DFT results

crystal  space group  system  method  remark  M_tot per cell [μB]  maximum spin magnetic moment on a single atom [μB]
Al3AsSb2  P3m1  neutral Al vacancy (site 3 of 6), 48-atom cell  WC  doubtful: the moment doesn't fit the electron count, so bands are partly filled on this k-mesh  0.691  0.273
cubic SrTiO3  Pm-3m  gallium substitutional on titanium, 1-in-8 replacement  PBE  doubtful  0.262  0.022